HgZnSe2 [Cm], uniaxial [001] strain of +2%, laterally clamped
functional: PBEsol
remark: without LO-TO splitting
highest phonon wavenumber at q = 0 (without LO–TO splitting): 200 cm^-1

Zn5STe4 [I-4m2]
functional: r²SCAN50
theoretical VBM–CBM gap: 4.5 eV

MgP2O6 [P-31m]
functional: r2SCAN
formation energy per atom: -2.4 eV atom⁻¹

Al2GaB2As5 [Imm2]
functional: PET-OMAD-S (machine-learned potential)
formation energy per atom: -0.1 eV atom⁻¹

Mg3HgTeSe3 [R3m]
functional: LDA
remark: doubtful: it includes the strain energy of another functional's geometry
formation energy per atom: -0.9 eV atom⁻¹

TiTa2Mg2 [I4/mmm]
functional: r2SCAN
ρ_calc: 8.073 g/cm³
mean distance to the closest neighbouring atom: 2.826 Å
unit cell dimension a: 2.826 Å
c-axis lattice parameter: 23.61 Å
mean distance between the tantalum site and the 12 closest atoms: 2.980 Å

Pb4S3Te [R3m]
functional: LDA
average volume per atom: 31 Å³ per atom

chalcopyrite AgAlSe2 [I-42d], +2% uniaxial strain along [001]
functional: PBEsol
remark: doubtful
static k value: 10

Ga2GeSe [I-42d], external pressure of 4 GPa
functional: PBEsol
lowest zone-center optical phonon frequency (negative if imaginary): 53.90 cm^-1

GeSi6C [R3m], external pressure of 10 GPa
functional: PBEsol
average volume per atom: 17 Å³ per atom

PtNiCl6 [R-3]
functional: LAK
maximum local spin moment: 1.587 μB

AlInSc2N4 [P2/m]
functional: r2SCAN
theoretical lowest direct band-gap energy E_dir: 1.912 eV

Li2SiF6 [P-31m]
functional: vdW-DF2
average volume per atom: 10 Å³ per atom

MoZrSe3Te [P3m1], external pressure of 4 GPa
functional: LDA
average volume per atom: 20 Å³ per atom

Cd4MgS2Se3 [Imm2]
functional: r2SCAN
remark: without LO-TO splitting
highest phonon wavenumber at q = 0 (without LO–TO splitting): 329 cm^-1

LiNbO3-type MgTiO3 [R3c], +1% biaxial strain in the (10-10) plane
functional: PBEsol
lowest zone-center optical phonon frequency (negative if imaginary): 235.3 cm^-1
mean clamped-ion dielectric constant: 5.106
long-wavelength index of refraction (isotropic average): 2.260
experiment: unstrained MgTiO3 (geikielite (hexagonal), R-3): refractive index = 2.19 (mean index)

AuNbTi [P4/nmm], external pressure of 8 GPa
functional: PBEsol
mean density of states in a window of roughly ±0.2 eV centred on E_F: 0.881 states/eV per atom

TaBa2RbO5 [Immm]
functional: PBEsol
remark: without LO-TO splitting
highest phonon wavenumber at q = 0 (without LO–TO splitting): 673 cm^-1

GaZn2NaO4 [I-42m]
functional: HSE06
theoretical VBM–CBM gap: 3.3 eV

SnZnZr6 [Pm-3]
functional: r2SCAN
mean density of states in a window of roughly ±0.2 eV centred on E_F: 1.056 states/eV per atom

KNaN2Cl [C2/m]
functional: LDA
remark: doubtful: it includes the strain energy of another functional's geometry
formation energy per atom: -1.0 eV atom⁻¹

MgSiO3 [Ibam]
functional: PBEsol
conduction-band effective mass: 0.49 mₑ

KNa2VO4 [I-42m]
functional: PBEsol
remark: without LO-TO splitting
highest phonon wavenumber at q = 0 (without LO–TO splitting): 816 cm^-1

CdBa2O3 [C2/c]
functional: HSE06
theoretical lowest direct band-gap energy E_dir: 3.479 eV

TiZr2MoN4 [Pmm2]
functional: PBEsol
theoretical VBM–CBM gap: 0.0 eV

Pd2Al [C2/m]
functional: HSE06
average volume per atom: 15 Å³ per atom

CuTaTi [P4/nmm]
functional: vdW-DF-cx
average volume per atom: 15 Å³ per atom

ZrN [P-62m]
functional: PET-OMAD-S (machine-learned potential)
lowest zone-center optical phonon frequency (negative if imaginary): 165.8 cm^-1

Y4Sn2N [I4/mmm]
functional: PET-OMAD-S (machine-learned potential)
remark: without LO-TO splitting
highest phonon wavenumber at q = 0 (without LO–TO splitting): 435 cm^-1

ScLuGe2O7 [C2]
functional: r2SCAN
mean distance between the lutetium site and the 6 closest atoms: 2.242 Å

ZnPd2Mg [Fm-3m]
functional: PBEsol
theoretical VBM–CBM gap: 0.0 eV

L21 AlCu2Ti, -0.8% isotropic strain within the (001) plane
functional: PBEsol
mean density of states in a window of roughly ±0.2 eV centred on E_F: 0.420 states/eV per atom
mean Fermi velocity ⟨v_F⟩: 4.976 10⁵ m/s
strain energy per atom: 0.495 meV/atom
average in-plane stress (tensile positive): -0.903 GPa